Calculated properties

CaGa4 in C2/m, (010) surface, 12.1 Å film by HSE => density of states within about 0.2 eV of the Fermi level 0.251 states/eV per atom